Calculated properties

At the RPBE on r²SCAN geometries level, dissolved Au in V2N [P-31m] (rich limits set by the pure elements or spontaneous vacancies, ignoring other compounds) (remark: the same calculation in r2SCAN missed its lab check; this route is in doubt) shows an equilibrium activation energy of diffusion by V vacancies, from its most stable site (V-rich) of 4.52 eV and an equilibrium activation energy of diffusion by V vacancies, from its most stable site (N-rich) of 3.24 eV.
According to PBEsol on r²SCAN geometries, Ni solute in VN [P$\bar{6}$m2] (Δμ$_i$ ≤ 0 and vacancy E$_f$ ≥ 0 as the only bounds on the rich limits, no limits from other compounds) (remark: the same calculation in r2SCAN missed its lab check) has an equilibrium activation energy of diffusion by V vacancies, from its most stable site (V-rich) of 6.82 eV and an equilibrium activation energy of diffusion by V vacancies, from its most stable site (N-rich) of 4.06 eV.